| compound | symmetry | system | theory | remark | result |
|---|---|---|---|---|---|
| rhombohedral barium titanium oxide | - | gadolinium replacing barium (GdBa), under the most favourable growth conditions for the dopant, Δμ_Gd = -1.69 eV and Δμ_Ba = -1.17 eV relative to the elemental phases | r2SCAN with HSE06 band edges | the guest's 4f shell is frozen; not checked against measurements | formation energy with Fermi level at valence band top (charge +1) -3.13 eV; formation energy with Fermi level in mid gap -1.15 eV |
| wurtzite AlN | P63mc | Si on Al's site next to Zn on Al's site, charge +1, spin 1/2, about C1 symmetry, nucleus: Zn with 4 N at 1.95 to 2.22 Å, part of the defect, 2.22 Å from the atom with the most spin | DFT-HSE06 | - | quadrupole coupling eQVzz/h of ⁶⁷Zn 51.5 MHz; field-gradient asymmetry η 0.24; net spin on the atom (in its Voronoi cell) 0.047 electrons; net s spin on the atom (in its PAW sphere) -0.012 electrons; net p spin on the atom (in its PAW sphere) 0.017 electrons; net d spin on the atom (in its PAW sphere) 0.043 electrons |
| reaction Ru(cymene)(chd)* + O* → Ru(cymene)* + cyclo[CH(O)CH2CH2CHCHCH]* on Ru(10-11) | - | chd: 1,3-cyclohexadiene, cymene: p-cymene | r2SCAN+rVV10//rev-vdW-DF2 | the same calculation in rev-vdW-DF2 missed its lab check; the path may rise further; a much lower path may exist; only an estimate, as no saddle converged | activation barrier from the separately adsorbed reactants 2.02 eV |
| amorphous In-Ga oxide (In:Ga = 2:1) | - | O atom (bonded to 2 In and 1 Ga; 3.95 Å from the defect) at an O vacancy holding two H (charge 0; as two H on metals; the missing O was bonded to 1 In and 2 Ga; nearest metals Ga at 2.0 Å, Ga at 2.1 Å, In at 2.4 Å, In at 2.9 Å and Ga at 3.6 Å) | HSE06 on r2SCAN geometries | such values missed their lab check; a learned potential made the glass | quadrupole coupling C_Q of ¹⁷O 5.29 MHz |
| a bilayer of GaSe-type Ga2SeTe (Te-Ga-Ga-Se from the bottom) on GaSe-type Ga2SeTe (Se-Ga-Ga-Te from the bottom) midway between AbbA BaaB and AbbA CbbC stacking | - | sites lettered from the bottom, anions in capitals | DFT (LDA) | not checked against measurements | energy relative to AbbA BaaB stacking 25.32 meV per unit cell; interlayer spacing between the facing atomic planes 3.517 Å |
| monoclinic HfO2 | P21/c | Nb on Hf's site next to Zr on Hf's site, charge 0, spin 1/2, about C1 symmetry, nucleus: Hf with 7 O at 2.05 to 2.24 Å, 3.39 Å from the atom with the most spin | r2SCAN on HSE06 geometries | - | net spin on the atom (in its Voronoi cell) 0.007 electrons |
| dehydroxylated α-quartz SiO2(0001) with a siloxane-bridge termination | - | band of the antisymmetric C-H stretch of CH3 bonded to N (the higher in wavenumber of 2 such; one mode per cell) at the reacting site after the step SiMe3(NMe2) → SiMe3* + NMe2*, A_cell = 1.4 nm² | DFT-PBEsol | such values missed their lab check in r2SCAN+rVV10; the product may have lower forms | harmonic wavenumber 3057 cm-1 |
| HfO2 on Si(001) | - | O atom (bonded to 4 Hf at 2.16 to 2.22 Å; 4.1 Å from the defect's centre; 3.5 Å into the amorphous HfO2 from the interface) at an O vacancy (charge 0; 1.0 Å into the amorphous HfO2 from the interface) in a stack | r2SCAN ΔSCF on HSE06 geometries | atoms' shifts narrowly missed their lab check; one small model of the interface | core-level O 1s binding-energy shift (relative to the mean line inside the amorphous HfO2 without the defect) 0.47 eV |
| Ge(111) covered by 1 ML Br (one per top Ge atom) | - | etch step Cl2(g) → Cl (on a further Br) + Cl (on a further Ge), with the surface's Ge-Br parted, which frees BrCl (the first reaction of Cl2 near the Ge-Ge back bond of (*Ge)3GeBr), A = 1.25 nm² per surface cell | rev-vdW-DF2//r2SCAN+rVV10 | not checked against measurements | adsorption energy before reaction (negative if bound) -0.16 eV; reaction energy (from the separated reactants to the product) -0.48 eV |
| CH2OH on acac-precovered Mo(321) (1.8 acac/nm²) | - | 1.67 nm² cell, acac: acetylacetonate | optB88-vdW//rev-vdW-DF2 | the same calculation in rev-vdW-DF2 missed its lab check on clean surfaces; the layer has a lower arrangement that the search missed | formation energy (against CH4(g), H2O(g) and H2(g)) 0.35 eV |
| reaction of SiF4 with PH3 to form PH2SiF3 and HF in the gas phase | - | - | transition-state theory with Eckart tunneling on ωB97M-V//ωB97X-D3(BJ) | this method missed its lab check on rates | log10 of the reaction probability per collision (100 °C, high-pressure limit) -36.6; log10 of the reaction probability per collision (200 °C, high-pressure limit) -29.7; log10 of the reaction probability per collision (300 °C, high-pressure limit) -25.1; log10 of the reaction probability per collision (400 °C, high-pressure limit) -21.8 |
| gas-phase abstraction pathway from Ti(CH3)Cl3 + O to Ti(CH2)Cl3 + OH | - | - | PBE0-D3(BJ)//ωB97X-D3(BJ) | the same calculation in ωB97M-V missed its lab check on activation energies; a lower saddle may exist | activation enthalpy at 298 K (from separated reactants, triplet path) 5.1 kJ/mol |
| SiH3Cl adsorbate on the Si termination of NbSi2(10-12) with an existing N(CH3)2 adlayer (3.9 N(CH3)2 nm⁻²) | - | lateral cell area: 1.53 nm² | RPBE//rev-vdW-DF2 | the same calculation in rev-vdW-DF2 missed its lab check on clean surfaces; an adsorbed state may be short-lived; it binds differently on the clean surface | change in adsorption energy from the clean surface (positive if weaker) 0.43 eV |
| anatase titania | I41/amd | gadolinium replacing titanium (GdTi) | r2SCAN with HSE06 band edges | a further charge may be stable; this method missed its lab check | highest stable charge 2 e; lowest stable charge -1 e |
| initially bare diamond(100), with symmetric dimers (2×1), after adsorbing 15.8 Cl per nm² | - | removal of one surface atom as CCl4(g), 1.01 nm² cell | RPBE//r2SCAN+rVV10 | not checked against measurements; a rebuilt layer, which a real surface needn't reach; an upper bound; r2SCAN+rVV10's magnetism here may be an artefact | removal energy (at the easiest site found, with any ligands taken from the surface) 2.35 eV |
| hafnium zirconate | Pc | sulfur replacing oxygen (SO), O position, neighbour shell 2 Hf + 1 Zr averaging 2.11 Å, spin moment 0 μB at q = +2, 1 μB at q = +1, metastable at q = +1 | DFT-r2SCAN | one charge is never the lowest (negative U); the carrier changes its orbital on the way; one vibration describes it poorly; such barriers missed their lab check, and real ones can be far lower | Marcus capture barrier (electron capture at charge +2) 0.05 eV |
| tetragonal Al1 In1 P2 | P-4m2 | cobalt replacing indium (CoIn) | r2SCAN with HSE06 band edges | less sure for a partly filled d or f shell; this method missed its lab check | transition level above valence band (+1/0) 0.15 eV; transition level below conduction band (+1/0) 2.12 eV; transition level above valence band (0/-1) 0.60 eV; transition level below conduction band (0/-1) 1.67 eV |
| amorphous In-Ga-Zn oxide (In:Ga:Zn = 4:1:1) | - | In atom (with a share of the trapped electrons; neighbours O at 2.08, 2.18 and 2.32 Å; H at 2.19 Å; nearest metal In at 2.90 Å; 1.64 Å from the defect) at an O vacancy holding one H (charge -1; as H on metal; the missing O was bonded to 4 In; nearest metals In at 1.6 Å, In at 2.0 Å, In at 2.3 Å, In at 2.7 Å and In at 3.8 Å) | HSE06 on r2SCAN geometries | such values missed their lab check, which had only other elements; a learned potential made the glass; it may ionize in a larger cell; metals trap two of the electrons, and in HSE06 such forms are almost never as stable as charge +1 | quadrupole coupling C_Q of ¹¹⁵In -283 MHz; field-gradient asymmetry η 0.60 |
| RuO4/β-Ga2O3(010) (clean surface) | - | associative (non-dissociative) adsorption at 0.73 nm⁻² | r2SCAN+rVV10 | the gap nearly closes, so it's sensitive to the cell and method; the surface is metastable, as it has a lower form | shortest bond from adsorbate Ru to surface O 2.28 Å; shortest bond from adsorbate O to surface Ga 1.91 Å; largest change in Ru-O bond length on adsorption 0.117 Å |
| hydroxylated α-Al2O3(0001) slab carrying 15.3 bridging OH groups per square nanometer of surface | - | surface O atom (bonded to 2 Al, and to Hf of the adsorbate; level with the adsorbate-free surface's top heavy atom; O-Al 1.83 to 1.91 Å, O-adsorbate Hf 1.92 Å) beside the adsorbed product of the step O-H* + O-HfCl3* → (O)2HfCl2* + HCl (earlier: HfCl4 binds at O-H and loses Cl as HCl), coverage 0.73 × 10¹⁴ cm⁻² | r2SCAN ΔSCF on r2SCAN+rVV10 geometries | its lab check passed, but had no case like this; the product may have lower forms | core-level O 1s binding energy (from the vacuum level of the adsorbate-free surface, calibrated to one measured line) 534.25 eV; core-level O 1s binding-energy shift (relative to the substrate's own line) 0.01 eV; initial-state part of the O 1s shift (relative to the substrate's own line) 0.12 eV; final-state (screening) part of the O 1s shift (relative to the substrate's own line) -0.11 eV |
| SiH3N(CH3)2 adsorbed on Si-terminated MnP-type RhSi(011) (axes b < a < c) precovered with 3.8 CH2CHCH2 per nm² | - | lateral cell area: 1.58 nm² | rev-vdW-DF2 | the layer rearranges into a higher form than its reference, and a lower one may exist; an adsorbed state may be short-lived; it may split as it lands; the layer has a lower arrangement that the search missed | shortest bond from adsorbate N to surface Si 1.96 Å; shortest bond from adsorbate Si to surface Rh 2.34 Å; shortest bond from adsorbate Si to surface Si 2.81 Å; shortest bond from adsorbate H to surface Rh 1.65 Å; C-N bond length within the adsorbate 1.48 Å; N-Si bond length within the adsorbate 1.88 Å |
| cubic rhodium aluminide | Pm-3m | silver replacing rhodium (AgRh) | PBEsol on r2SCAN geometries | not checked against measurements | solution energy (against bulk Ag and bulk Rh) 2.66 eV |
| amorphous In-Ga oxide (In:Ga = 1:1) | - | In atom (bonded to 6 O at 2.17 to 2.30 Å), defect-free, quenched sample 8 | r2SCAN with semicore states | such values missed their lab check, which had only other elements; a learned potential made the glass | quadrupole coupling C_Q of ¹¹⁵In -214 MHz |
| clean (0001) facet of hexagonal La2O3 | - | band of the Si-O stretch of O bonded to three La and Si (mixed with the rock of CH3 bonded to Si; skeletal bend at La bonded to six O; the lower in wavenumber of 2 such; one mode per cell) at the reacting site after the step SiMe3(NMe2) → SiMe3* + NMe2*, A_cell = 1.2 nm² | rev-vdW-DF2 | such values missed their lab check in r2SCAN+rVV10; the product may have lower forms | harmonic wavenumber 777 cm-1 |